Computed values

Within MS-PBEl, MgFePdPt (Pmmm) (1:1 superlattice) (remark: doubtful: it includes the strain energy of another functional's geometry) is found to have a formation energy per atom of -0.47 eV per atom.

Al2Ga2Se3STe2 (Pm) (2:2 superlattice) was studied in MS2 (remark: doubtful: it includes the strain energy of another functional's geometry), where its formation energy per atom equals -0.70 eV per atom.

Pd2TeSeS2 (P21) (4:4 superlattice) was studied in vdW-DF3-opt2 (remark: doubtful: it includes the strain energy of another functional's geometry), where its formation energy per atom equals -0.28 eV per atom.

Ti6AlSn (P-3m1) (2 + 2 superlattice) was studied in WC (remark: doubtful: it includes the strain energy of another functional's geometry), where its formation energy per atom equals -0.30 eV per atom.

Within MACE-MPA-0 (machine-learned potential), TiTaRuCo3 (R3m) is found to have a formation energy per atom of -0.25 eV per atom.

Within PBEsol, Zn2In2As2SeS (Pm) (1:1 superlattice) is found to have a formation energy per atom of -0.39 eV per atom.

Within MACE-MPA-0 (machine-learned potential), PtRhCo8 (P4/m) (1:1 superlattice) is found to have a formation energy per atom of 0.00 eV per atom.

HfNbS2Te2 (P3m1) was studied in rVV10, where its formation energy per atom equals -0.95 eV per atom.

SrCoPdGa (Pmm2) (1:1 superlattice) was studied in r²SCAN, where its formation energy per atom equals -0.38 eV per atom.

Hf3Zr3Pt4Ni2 (Pm) (1:1 superlattice) was studied in HSE06, where its formation energy per atom equals -0.99 eV per atom.

CsRbKCu3AsP (R3m) (2 + 2 superlattice) was studied in HSE06, where its formation energy per atom equals -0.35 eV per atom.

Within r²SCAN, BaInSnH (P3m1) is found to have a formation energy per atom of -0.59 eV per atom.